Simulation summary

Formula & Symmetry & System & Functional & Remark & Distance from Ge to its nearest atom (at the core, charge -1) [Å] & Löwdin charge of Ge (at the core, charge -1) [e] & Distance of its best site from the core's centre (charge -1) [Å] & Excess Voronoi volume of its best site in the clean core (charge -1) [%] \\
\hline
GaAs & F-43m & Ge on As's site at the Ga core of the Lomer edge dislocation, Burgers vector 1/2⟨110⟩, line along ⟨110⟩, glide plane (001), core structure: 5/7 ring, one defect per 16.0 Å of line & r2SCAN & the crystal between the cell's cores is strongly sheared & 2.48 & -0.11 & 2.7 & 23.7 \\